First-principles data

amorphous InGaZnO4 surface at a coverage of 6.9 OH per nm², Si atom (in a molecule with no bond to the surface; bonded to N and 3 C; one of 2 alike) of intact adsorbed SiMe3(NHSiMe3), coverage 0.86 × 10¹⁴ cm⁻² | PBEsol ΔSCF on r²SCAN+rVV10 geometries (remark: not checked against measurements; one small patch, and a learned potential made the glass; the surface is metastable, as it has a lower form) | core-level Si 2p3/2 binding-energy shift (relative to Si bonded to N and 3 C in gaseous SiMe3(NHSiMe3)): -0.51 eV
monoclinic HfO2 (P21/c), C on O's site next to interstitial Li, in its lowest form at each charge | DD-r²SCAN (remark: not checked against measurements) | lowest principal value of the elastic dipole (positive if it expands the crystal) (charge +1, Fermi level at the valence band top): 0.5 eV | middle principal value of the elastic dipole (positive if it expands the crystal) (charge +1, Fermi level at the valence band top): 13.7 eV | highest principal value of the elastic dipole (positive if it expands the crystal) (charge +1, Fermi level at the valence band top): 21.9 eV
the gas-phase reaction Sn(SMe)4 → Sn(SMe)3 + SMe | ωB97M(2)//PBE0-D3(BJ) (remark: not checked against measurements) | bond dissociation enthalpy at 298 K: 280.3 kJ/mol
SiFCH3 on Ni-terminated δ-Ni2Si(100), axes b < a < c | r²SCAN+rVV10//rev-vdW-DF2 (remark: the same calculation in rev-vdW-DF2 missed its lab check) | formation energy (against CH4(g), SiH4(g), HF(g) and H2(g)): -2.22 eV
reaction CH3C(CH2)CH2* → tmm* + H* on N-terminated ε-TaN(10-11), tmm: trimethylenemethane | rev-vdW-DF2 (remark: this method missed its lab check) | activation barrier from the adsorbed reactant: 0.62 eV
gas-phase reaction TaI3 → TaI2 + I | r²SCAN-D4//PBE0-D3(BJ) (remark: not checked against measurements; a ground state's spin is unsure) | reaction enthalpy at 298 K: 321.3 kJ/mol
Ti(NH)F2(ads) → Ti(NH)F(ads) + F(ads) on TiN(100) with mixed N/Ti termination | r²SCAN+rVV10//rev-vdW-DF2 (remark: this method puts whole depositions too far uphill) | reaction energy (each species adsorbed separately): 0.77 eV
gas-phase DEA channel Co(CO)4 + e⁻ → Co(CO)3⁻ + CO | PBE0-D3(BJ)//ωB97X-D3(BJ) (remark: not checked against measurements; the double hybrid and the other functionals disagree) | thermochemical threshold energy at 0 K: -0.27 eV
amorphous SiO2 dried to 1.4 free OH per nm², with strained Si atoms exposed, MoO2Cl2 adsorbed on a full inhibitor layer of aniline (bound by aniline → C6H6N* + H*; 1.4 per nm²), at a gas pressure of 10 Pa, in a 1.45 nm² simulation cell | transition-state theory on optB88-vdW//r²SCAN+rVV10 (remark: not checked against measurements; one patch of a glass that a learned potential made; the slab has a lower form; with estimated vibrations) | log10 of the equilibrium fractional coverage by the intact molecule, ignoring reactions (400 °C): -8.9
gas-phase reaction Mg(NEtMe)2 + H2O → Mg(NEtMe)(OH) + HNEtMe | CCSD(T)//PBE0-D3(BJ) (remark: not checked against measurements) | reaction enthalpy at 298 K: -59.8 kJ/mol
gas-phase dissociative ionization e⁻ + SiEt(OMe)2 → SiEt(OMe) + OCH3⁺ (rearranged) + 2 e⁻ | CCSD(T)//ωB97X-D3(BJ) (remark: not checked against measurements) | thermochemical threshold energy at 0 K: 10.51 eV
wurtzite Ga0.75Sc0.25N with Al on 8.33% of the cation sites, stress-free, one quasi-random Ga32Sc12Al4N48 cell, single domain | r²SCAN+rVV10 (remark: this method missed its lab check) | piezoelectric constant d33: 9.4 pm/V | piezoelectric constant d31: -3.8 pm/V | piezoelectric constant d15: -3.3 pm/V | piezoelectric constant d33,f of a clamped film (along c): 6.00 pm/V
(10-14) surface of NiCl2, reaction NiH* + Cl* + H2(g) → NiH2* + HCl(g) at a top Ni atom (originally bonded to 5 Cl), 1.44 nm² supercell | RPBE//r²SCAN+rVV10 (remark: not checked against measurements; a state may be metastable; includes a rearrangement of the surface) | reaction energy of the ligand's uptake: 0.16 eV
bare Ru(0001), reaction RuO4 → RuO3* + O* at a full inhibitor layer of HCOOH (bound by HCOOH → CHO2* + ½ H2; 7.6 per nm²), less one molecule per cell,, 1.57 nm² cell, gas at 10 Pa | transition-state theory on optB88-vdW//r²SCAN+rVV10 (remark: not checked against measurements; its electronic state is in doubt; the inhibitors move aside, over an unknown barrier; the product can fall back, so it assumes a further step that takes 1 s; with estimated vibrations) | log10 of the net rate per site in s⁻¹, ignoring competing reactions (150 °C): -5.3 | log10 of the net rate per site in s⁻¹, ignoring competing reactions (250 °C): -4.2 | log10 of the net rate per site in s⁻¹, ignoring competing reactions (350 °C): -3.5
zinc-blende GaAs (F-43m), pair made of a B atom occupying a Ga lattice site and an O atom occupying an As lattice site, most stable configuration of each charge state | HSE06 hybrid DFT | lowest principal value of the elastic dipole (positive if it expands the crystal) (charge +1, Fermi level at the valence band top): -7.0 eV | middle principal value of the elastic dipole (positive if it expands the crystal) (charge +1, Fermi level at the valence band top): -3.9 eV | highest principal value of the elastic dipole (positive if it expands the crystal) (charge +1, Fermi level at the valence band top): 2.5 eV
Si-doped polar orthorhombic Hf0.5Zr0.5O2 (Pca2₁) with Si on 6.25% of cation sites, (111) thin film under 0% epitaxial strain, equal biaxial, one Hf15Zr15Si2O64 SQS supercell, single-domain, Cartesian 1 along the longest lattice vector of the polar cell, 3 along +P with fluorite as the zero of polarization | r2SCAN meta-GGA (remark: not checked against measurements) | piezoelectric constant e33: -1.72 C/m² | piezoelectric constant e31: -2.34 C/m² | piezoelectric constant e32: -1.50 C/m² | piezoelectric constant e15: -0.56 C/m² | piezoelectric constant e24: 0.66 C/m²
alpha-AlF3 (R-3c), interstitial W | r²SCAN with HSE06 band edges (remark: a lower state may be missing; an unsure finite-size correction) | zero phonon line (electron capture at charge +3): 6.54 eV | relaxation energy (electron capture at charge +3): 3.13 eV | mean phonon energy (electron capture at charge +3): 44 meV | lower bound on the Huang Rhys factor (electron capture at charge +3): 72.0 | classical barrier to nonradiative capture (electron capture at charge +3): 0.93 eV | emission width at 300 K (electron capture at charge +3): 1.05 eV
amorphous In-Ga-Zn-O (In:Ga:Zn = 2:1:1), O atom (neighbours Zn at 1.87 Å (which has 4 O), In at 2.16 Å (6 O), In at 2.25 Å (5 O), In at 2.26 Å (5 O); 2.75 Å from the defect) at an O vacancy (charge +2; the missing O was bonded to 3 In and 1 Zn; nearest metals In at 2.2 Å, In at 2.2 Å, In at 2.4 Å, Zn at 2.9 Å and In at 3.6 Å) | r²SCAN ΔSCF (remark: not checked against measurements; a learned potential made the glass; includes a lasting rearrangement of the glass; without the cell's charged background, about 0.2 eV higher per unit of positive charge) | core-level O 1s binding-energy shift (relative to its element's mean in the defect-free film): 0.60 eV
reaction Al(Me-amd)(CH3)2* → Al(CH3)2* + Me-amd* on Al-terminated θ-CuAl2(001), Me-amd: N,N'-dimethylacetamidinate | r²SCAN+rVV10//rev-vdW-DF2 (remark: this method puts whole depositions too far uphill) | reaction energy (each species adsorbed separately): 0.38 eV
HF-induced splitting of GeH2(SiH3)-SiH3 (SiGe model cluster) at its Ge–Si bond with H3O⁺ as co-reactant under aqueous conditions, direct reaction with 1 M pre-associated etchant without forming an adduct, 3 extra explicit solvent waters | ωB97M-V/SMD//B3LYP-D4 (remark: this method missed its lab check; the change with temperature is unreliable; ωB97M-V's barriers for Ge and SiGe are far above those from measured etch rates) | Gibbs energy barrier at 80 °C (largest rise from the reactants or any minimum reached first): 249.0 kJ/mol | log10 of the Eyring rate per bond in s⁻¹ (80 °C, 1 mol/L of preassociated etchant): -24.0
N2O(ads) on Cu(111) | optB88-vdW//rev-vdW-DF2 (remark: the same calculation in rev-vdW-DF2 missed its lab check on binding energies) | harmonic free energy of adsorption at 10 Pa (200 °C): 0.77 eV | harmonic free energy of adsorption at 10 Pa (300 °C): 0.96 eV | harmonic free energy of adsorption at 10 Pa (400 °C): 1.15 eV
Cu2O(100) with 5.6 bridging OH per nm² (a model of copper's native oxide), tetrakis(dimethylamido)hafnium adsorbed on a full inhibitor layer of aniline (bound by aniline + OH* → C6H6N* + H2O; 4.2 per nm²), 1.43 nm² cell | optB88-vdW//r²SCAN+rVV10 (remark: not checked against measurements) | molecular adsorption energy (negative if bound): -0.93 eV
4H-SiC, Hg atom occupying a Si lattice site, at the h site of Si, total magnetic moment 1 μ_B for q = -1 and 0 μ_B for q = -2 | HISS (remark: such values missed their lab check) | emission width at 0 K (electron capture at charge -1): 0.35 eV | emission width at 0 K (hole capture at charge -2): 0.33 eV
amorphous In-Zn mixed oxide with a molar In-to-Zn ratio of 1:2, O atom (bonded to 3 In and 1 Zn; 3.51 Å from the defect) at interstitial H (charge -1; as a hydroxyl; nearest metals Zn at 2.4 Å, Zn at 2.5 Å, In at 2.6 Å, In at 2.6 Å and In at 2.8 Å) | r2SCAN meta-GGA (remark: not checked against measurements; a learned potential made the glass; it may ionize in a larger cell; metals trap two of the electrons, and in HSE06 such forms are almost never as stable as charge +1; includes a lasting rearrangement of the glass; without the cell's charged background, about 0.2 eV higher per unit of positive charge; with the core hole its sign may differ) | initial-state O 1s binding-energy shift (relative to its element's mean in the defect-free film): -0.40 eV | initial-state O 1s binding-energy shift (relative to the same atom without the defect): -0.34 eV
regular O atom near the interface of amorphous Al2O3 on β-Ga2O3(-201), 5.4 Å into the amorphous Al2O3 from interface 2, total charge +1, reaction: O-H → H on another O, sought towards the channel's middle | HSE06 hybrid DFT (remark: one path at one site in one model; the reactants have a lower arrangement; the products have a lower arrangement; not checked against measurements) | reaction energy (final less initial state): 0.40 eV
subsurface interstitial O under the Al-terminated Al3Ti(110) surface, 1.4 O atoms/nm², most stable site up to 2.15 Å deep | r²SCAN+rVV10 on rescaled rev-vdW-DF2 geometries (remark: the same calculation in rev-vdW-DF2 missed its lab check on pure metals) | absorption energy (O taken from gaseous H2O minus H2, negative if exothermic): -0.49 eV | energy relative to O on the surface: 1.56 eV
amorphous Ga-Zn mixed oxide with a molar Ga-to-Zn ratio of 1:2, O atom (neighbours Ga at 1.93 Å (which has 4 O), Zn at 1.98 Å (4 O), Zn at 2.12 Å (5 O), Ga at 2.18 Å (5 O); H at 2.29 Å; 2.29 Å from the defect) at interstitial H (charge 0; as H on metal; nearest metals Zn at 1.7 Å, Ga at 1.9 Å, Ga at 2.7 Å, Zn at 2.9 Å and Ga at 2.9 Å) | HSE06 on r²SCAN geometries (remark: a learned potential made the glass; the structure isn't a minimum in HSE06; this form is never the stable one in HSE06) | net s spin on the atom (in its PAW sphere): 0.007 electrons | net p spin on the atom (in its PAW sphere): 0.189 electrons
clean Si-Co-Si trilayer-terminated CoSi2(111), surface Co atom (bonded to 7 Si, and to S of the adsorbate; 0.7 Å below the adsorbate-free surface's top heavy atom) beside reacted COS (split into CO (on Co) and S (on Co and Si)), coverage 0.91 × 10¹⁴ cm⁻² | RPBE ΔSCF on r²SCAN+rVV10 geometries (remark: its lab check passed, but had no case like this; other products may be lower) | core-level Co 2p3/2 binding-energy shift (relative to the substrate's own line): -0.24 eV
amorphous Si3N4 with 4.3 NH2 and 4.3 NH per nm², reaction N-H* + SiPh(OMe)3 → N-SiPh(OMe)2* + MeOH (SiPh(OMe)3 = trimethoxy(phenyl)silane), 1.16 nm² cell | r²SCAN+rVV10 (remark: one patch of a glass that a learned potential made; the slab has a lower form) | Bader charge of the reacting N atom at the transition state: -2.24 e | Bader charge of the reacting H atom at the transition state: 0.55 e | Bader charge of the reacting Si atom at the transition state: 3.20 e | Bader charge of the reacting O atom at the transition state: -1.27 e
RuO(OH)(a) → RuO(a) + OH(a) on the (110) face of CsCl-prototype RuSi terminated by both Ru and Si | r²SCAN+rVV10//rev-vdW-DF2 (remark: the same calculation in rev-vdW-DF2 missed its lab check) | activation barrier from the adsorbed reactant: 0.93 eV
gaseous BMe2(SMe), name: (methanethiolato)dimethylborane | r²SCAN-D4//ωB97X-D3(BJ) (remark: not checked against measurements) | vertical ionization energy: 9.25 eV | adiabatic ionization energy: 8.76 eV
gas-phase reaction CH2CHCHO → CH2CH + HCO | rev-vdW-DF2//PBE0-D3(BJ) (remark: not checked against measurements) | reaction enthalpy at 298 K: 396.5 kJ/mol